Calculated properties

crystal & symmetry & system & functional & remark & result & expt. \\
\hline
hexagonal close-packed Zn & - & uniaxial strain ∥ [0001]: -1% & PET-OMat-S (machine-learned potential) & without LO-TO splitting & highest optical phonon frequency at Γ 174 cm⁻¹ & unstrained Zn (hcp, P63/mmc): highest zone-centre phonon = 4.57 THz, or 152 cm⁻¹ (80 K, Γ3+ mode) \\
PbSi$_{2}$Ge$_{3}$ & No. 119 & - & GGA-PBE & doubtful & density of states within about 0.2 eV of the Fermi energy 0.080 states/eV per atom & - \\
InAlO3 & Cm & - & GGA-PBE & doubtful: it includes the strain energy of another functional's geometry & formation energy per atom -2.1 eV per atom & - \\
ordered WSe$_{0.25}$Te$_{1.75}$ & No. 6 & - & r2SCAN+rVV10 & - & density of states within about 0.4 eV of the Fermi energy 0.244 states/eV per atom & - \\
Cu$_{6}$SnPb & No. 25 & - & PET-MAD-S 1.6 (machine-learned potential) & - & mean atomic volume 15 A^3/atom & - \\
ordered PbSe$_{0.6}$Te$_{0.4}$ & No. 12 & -1% (001) biaxial strain & GFN1-xTB (tight binding) & - & energy difference ΔE with respect to the unstrained lattice 2.386 meV per atom; half-trace of the in-plane stress tensor (compression negative) -1.393 GPa & - \\
PtWSe$_{4}$ & No. 10 & at 1 GPa & rev-vdW-DF2 & - & density of states within about 0.2 eV of the Fermi energy 0.546 states/eV per atom & - \\
Cd$_{3}$AlGaSnO$_{8}$ & No. 8 & -1% (010) biaxial strain & GGA-PBE & doubtful & m$_{h}$* (harmonic average over directions) 4.721 m0 & - \\
ZrO$_{2}$ & No. 137 & uniaxial strain ∥ [100]: +2% & HSE06@PBE & - & calculated min. direct gap 6.099 eV & ZrO2 (tetragonal, P42/nmc): smallest direct gap = 5.87 eV (film, nanostructure, 5 nm layers in Al2O3 nanolaminate, Al2O3 absorption subtracted, optical transmission and reflection) \\
LiAg$_{2}$ & No. 189 & - & LDA & doubtful: it includes the strain energy of another functional's geometry & formation energy per atom -0.1 eV per atom & - \\
TiSnAs2Te2 & Imm2 & - & GGA-PBE & - & mean atomic volume 24 A^3/atom & - \\
HfRuV$_{2}$S$_{8}$ & No. 10 & - & LDA & - & mean atomic volume 16 A^3/atom & - \\
InCu$_{7}$O$_{4}$ & No. 10 & -1.5% (100) biaxial strain & MACE-MPA-0 (machine-learned potential) & - & mean atomic volume 14 A^3/atom & - \\
In$_{2}$GaTe$_{2}$Se & No. 71 & at 3 GPa & LDA & - & mean atomic volume 25 A^3/atom & - \\
MnZnTe$_{2}$ & No. 58 & - & GGA-PBEsol & doubtful: it includes the strain energy of another functional's geometry & formation energy per atom 0.0 eV per atom & - \\
Cs2AgBiI6 & P4/mmm & - & PET-OMAD-S (machine-learned potential) & without LO-TO splitting & highest optical phonon frequency at Γ 112 cm⁻¹ & - \\
Zr$_{11}$VO$_{24}$ & No. 25 & - & HSE06 & - & magnetization M 0.0 μB/atom & - \\
TiZr$_{2}$O$_{6}$ & No. 71 & at 3 GPa & MACE-MPA-0 (machine-learned potential) & - & lowest zone-centre optic mode frequency (negative when imaginary) -128.7 cm⁻¹ & - \\
Sn3S5Se & P3m1 & at 1.5 GPa & PBE+D3(BJ) & - & calculated energy gap 0.8 eV & - \\
Sn$_{2}$GeC$_{5}$ & No. 156 & - & GGA-PBEsol & - & formation energy per atom 1.2 eV per atom & - \\
AuCu3-type YSn$_{3}$ & No. 221 & uniaxial strain ∥ [111]: -1.2% & optB88-vdW & - & lowest zone-centre optic mode frequency (negative when imaginary) 66.46 cm⁻¹ & - \\
K$_{3}$CoNiO$_{4}$ & No. 63 & - & r²SCAN & - & maximum site-projected spin moment 1.620 μ_B & - \\
ZrNbRu$_{2}$Si$_{2}$ & No. 6 & +1% (010) biaxial strain & GGA-PBEsol & - & mean atomic volume 15 A^3/atom & - \\
chromium zinc telluride (CrZnTe2) & R-3m & - & GGA-PBE & not the ground state & mean atomic volume 24 A^3/atom & - \\